Computed values

K$_3$NiO$_2$ (space group #136), $\mathrm{V_{K}}^{×}$ center (12-fold site), 24-atom cell, μ$_i$ = μ$_i$(pure element) | r2SCAN | E$_{form}$: 0.54 eV
Sc$_3$AuO$_6$ (space group #2), $\mathrm{Au_{Sc}}^{×}$ center (6-fold site), 30-atom cell, μ$_i$ = μ$_i$(pure element) | r2SCAN+D3(BJ) | E$_{form}$: 10.26 eV
PaP2 (space group P4/nmm), neutral P vacancy (8-fold site), 24-atom cell, P-rich | rMS-RPBEl (remark: doubtful: it includes the strain energy of another functional's geometry) | E$_{form}$: 1.60 eV
Nb$_4$ZnAlC$_2$ (space group #187), $\mathrm{V_{Nb}}^{×}$ center (site 1 of 2), 32-atom cell, μ$_i$ = μ$_i$(pure element) | PET-OMAD-S (machine-learned potential) | E$_{form}$: 4.06 eV
IrAgBi2O8 (space group P2/m), neutral Ir-on-Bi antisite, 24-atom cell, from the pure elements | HSE06 (remark: doubtful: it includes the strain energy of another functional's geometry) | E$_{form}$: 1.07 eV
Sn$_3$Si$_5$CGe$_7$ (space group #8), $\mathrm{V_{Ge}}^{×}$ center (site 1 of 7), 48-atom cell, μ$_i$ = μ$_i$(pure element) | TM (remark: doubtful: it includes the strain energy of another functional's geometry) | E$_{form}$: 1.03 eV
InGaS2 (space group P63mc), neutral Ga-on-In antisite, 32-atom cell, from the pure elements | LDA (remark: doubtful: it includes the strain energy of another functional's geometry) | E$_{form}$: -0.27 eV
Li$_2$MnTeO$_6$ (space group #5), $\mathrm{Li_{i}}^{×}$ center, 30-atom cell, μ$_i$ = μ$_i$(pure element) | mBEEF (remark: doubtful: it includes the strain energy of another functional's geometry) | E$_{form}$: -2.72 eV
Y$_2$Pt$_3$AgGe$_4$ (space group #115), $\mathrm{Y_{Pt}}^{×}$ center (5-fold site), 30-atom cell, μ$_i$ = μ$_i$(pure element) | PBEsol | E$_{form}$: 3.04 eV
Au$_2$Ag$_7$InSn$_2$ (space group #38), $\mathrm{V_{Ag}}^{×}$ center (next to 8 Ag and 4 Au), 36-atom cell, μ$_i$ = μ$_i$(pure element) | PET-OMat-S (machine-learned potential) | E$_{form}$: 0.81 eV
Sc$_6$IrAg$_5$ (space group #71), $\mathrm{Ag_{Sc}}^{×}$ center (next to 7 Ag, 1 Ir and 6 Sc), 24-atom cell, μ$_i$ = μ$_i$(pure element) | r2SCAN | E$_{form}$: 0.81 eV
InCdTiCl6 (space group P312), neutral In interstitial, 27-atom cell, from the pure elements | PET-OMat-S (machine-learned potential) | E$_{form}$: 0.70 eV
SnGe3C2 (space group P3m1), neutral Ge vacancy (site 1 of 3), 24-atom cell, from the pure elements | WC (remark: doubtful: it includes the strain energy of another functional's geometry) | E$_{form}$: 0.35 eV
HfZrNb$_2$N$_4$ (space group #156), $\mathrm{Nb_{Zr}}^{×}$ center, 32-atom cell, μ$_i$ = μ$_i$(pure element) | BEEF-vdW (remark: doubtful: it includes the strain energy of another functional's geometry) | E$_{form}$: 1.02 eV
In$_2$Ga$_2$SnO$_8$ (space group #12), $\mathrm{Sn_{Ga}}^{×}$ center, 39-atom cell, μ$_i$ = μ$_i$(pure element) | LDA (remark: doubtful: it includes the strain energy of another functional's geometry) | E$_{form}$: 1.00 eV
Ca$_2$Rh$_3$Al (space group #166), $\mathrm{Al_{Ca}}^{×}$ center, 24-atom cell, μ$_i$ = μ$_i$(pure element) | rev-vdW-DF2 (remark: doubtful: it includes the strain energy of another functional's geometry) | E$_{form}$: 0.39 eV
Y$_2$HfIr$_3$ (space group #123), $\mathrm{V_{Ir}}^{×}$ center (12-fold site), 24-atom cell, μ$_i$ = μ$_i$(pure element) | HSE06 (remark: doubtful: it includes the strain energy of another functional's geometry) | E$_{form}$: 1.64 eV
Al$_6$NAsSb$_4$ (space group #5), $\mathrm{V_{Sb}}^{×}$ center (site 1 of 4), 36-atom cell, μ$_i$ = μ$_i$(pure element) | r2SCAN+D3(BJ)-ATM+SOC (remark: doubtful: it includes the strain energy of another functional's geometry) | E$_{form}$: 2.49 eV
NbRu2Cu (space group P4/mmm), neutral Ru vacancy, 32-atom cell, from the pure elements | PBEsol | E$_{form}$: 1.58 eV
K4Ta3NbO12 (space group Im-3m), neutral O vacancy (next to 2 Ta), 40-atom cell, from the pure elements | LDA (remark: doubtful: it includes the strain energy of another functional's geometry) | E$_{form}$: 6.26 eV
Sc$_2$ZrS$_3$ (space group #194), $\mathrm{V_{S}}^{×}$ center (next to 3 Sc and 3 Zr), 36-atom cell, μ$_i$ = μ$_i$(pure element) | PET-OMat-S (machine-learned potential) | E$_{form}$: 3.06 eV
W$_3$MoSe$_5$Te$_3$ (space group #1), $\mathrm{Se_{Te}}^{×}$ center (next to 3 W), 24-atom cell, μ$_i$ = μ$_i$(pure element) | LDA (remark: doubtful: it includes the strain energy of another functional's geometry) | E$_{form}$: -0.66 eV
Ta$_2$NbWC$_2$ (space group #156), $\mathrm{V_{Ta}}^{×}$ center (site 1 of 2), 24-atom cell, μ$_i$ = μ$_i$(pure element) | PET-OMat-S (machine-learned potential) | E$_{form}$: 4.52 eV
Ti$_6$Cr$_2$C$_3$N$_5$ (space group #1), $\mathrm{V_{C}}^{×}$ center (site 2 of 3), 32-atom cell, μ$_i$ = μ$_i$(pure element) | HSE06 (remark: doubtful: it includes the strain energy of another functional's geometry) | E$_{form}$: 1.14 eV